Calculated properties

Task: estimate the mBEEF result for Pb substituting for Bi in Sc4BiS2 (P21/m) (1 in 4).
Answer: density of states N(E) averaged over approximately E_F ± 0.4 eV 0.561 states/eV per atom

Q: What does r2SCAN give for the (010) facet of ordered Sr0.5Ca0.5Ga (Amm2) (8.2 Å film)?
A: The density of states N(E) averaged over approximately E_F ± 0.2 eV is 0.572 states/eV per atom.

Q: What does PBEsol give for Cd substituting for Zn in RuZn4 (I4/m) (1 in 20)?
A: The density of states N(E) averaged over approximately E_F ± 0.4 eV is 0.394 states/eV per atom.

Task: estimate the DD-RSH-CAM result for F10 H1 P1 Pb2 (P-1).
Answer: calculated widest gap in the density of states around E_F 9.369 eV and calculated energy of the lowest unoccupied state relative to the highest occupied state 9.369 eV

Task: estimate the PET-OMat-S (machine-learned potential) result for Mn3Co3Si2 (R3m).
Answer: K_0 207 GPa

Task: estimate the WC result for the (100) facet of Co1 In5 (I4/mcm) (10.4 Å film).
Answer: work function 3.88 eV

Task: estimate the r2SCAN result for Ag2 Nb1 (P6/mmm).
Answer: density of states N(E) averaged over approximately E_F ± 0.4 eV 0.377 states/eV per atom

Q: What does PBEsol give for a neutral missing Sb atom (site 2 of 2) in Cs1 Li4 Rb1 Sb2 (Pmm2) (32-atom cell) (remark: doubtful)?
A: The total magnetization of the cell is 0.500 Bohr magnetons and the maximum spin magnetic moment on a single atom is 0.018 Bohr magnetons.

Task: estimate the r2SCAN result for the (11-20) facet of 2H delafossite YCuO2 (8.8 Å film).
Answer: electron affinity χ 1.54 eV

Q: What does MACE-MPA-0 (machine-learned potential) give for a neutral missing Y atom in Mg1 Te5 Y4 (I4/m) (30-atom cell, from the pure elements)?
A: The ΔE_f is 0.40 eV.

Task: estimate the BEEF-vdW result for the (11-20) facet of As1 Ba2 Ga1 Pt6 (R-3m) (10.0 Å film) (remark: doubtful: it includes the strain energy of another functional's geometry).
Answer: E_surf 0.87 J/m^2

Q: What does HSE06 give for neutral antisite C on the Si sublattice (next to 1 C) in C2 Ge3 Si4 Sn1 (Cm) (30-atom cell)?
A: The density of states N(E) averaged over approximately E_F ± 0.4 eV is 0.089 states/eV per atom.

Q: What does PBEsol give for Mg4 Pt1 Si2 (R-3m)?
A: The heat of formation is -0.32 eV per atom.

Q: What does LDA give for the (0001) surface of Mg3YCu3 (P63/m) (6.5 Å film)?
A: The work function is 3.37 eV.

Task: estimate the r2SCAN+SOC result for Y-site Sc in Cu2 Mg1 Y1 (Fm-3m) (1 in 8).
Answer: density of states N(E) averaged over approximately E_F ± 0.4 eV 0.621 states/eV per atom

Task: estimate the HISS result for ordered Cd0.5Zn0.5S (Pna2_1).
Answer: calculated energy band gap 3.16 eV

Task: estimate the r2SCAN+SOC result for Ag-site Li in Ag1 Pd6 Sb1 (P4/mmm) (1 in 4) (remark: doubtful: it includes the strain energy of another functional's geometry).
Answer: substitutional energy -0.78 eV

Q: What does MACE-MPA-0 (machine-learned potential) give for Sn-site Ga in Mo6 Se8 Sn1 (R-3) (1 in 4)?
A: The substitutional energy is 0.10 eV.

Task: estimate the r2SCAN result for a neutral missing Ru atom in Ge2 Ru1 W1 (Fm-3m) (32-atom cell).
Answer: mean outward NN displacement Δr around the defect 0.087 angstrom and max. displacement of host atoms 0.087 angstrom

Q: What does SevenNet-0 (machine-learned potential) give for Li2TlAsSe4 (I-42m) (remark: doubtful: it relaxed to a cell whose proportions differ from the given one's by over 8%)?
A: The second-order elastic constant C44 is 5.69 GPa, the largest normal-mode wavenumber at the simulation cell's Brillouin-zone center is 255.3 cm⁻¹, the ν (Hill average) is 0.361, the aggregate compressional wave velocity V_P is 2.263 km/s, the polycrystalline shear wave velocity is 1.054 km/s and the elastic-constant Debye temperature T_D is 119.7 K.

Task: estimate the LDA result for a neutral C interstitial in Cd3 Zr1 (Pm-3m) (32-atom cell).
Answer: density of states N(E) averaged over approximately E_F ± 0.4 eV 0.649 states/eV per atom

Q: What does HISS give for the (11-20) facet of Cu1 Ni1 Si1 Sr1 (P-6m2) (6.1 Å film)?
A: The work function is 3.20 eV.

Q: What does mBEEF give for a neutral missing In atom (site 2 of 2) in Ag15 Bi1 In4 (P4/mmm) (40-atom cell)?
A: The density of states N(E) averaged over approximately E_F ± 0.4 eV is 0.302 states/eV per atom.

Q: What does HISS give for Ti-site Ni in Ba3 Hf1 O9 Ti2 (P-3m1) (1 in 4)?
A: The calculated widest gap in the density of states around E_F is 3.227 eV and the calculated energy of the lowest unoccupied state relative to the highest occupied state is 3.227 eV.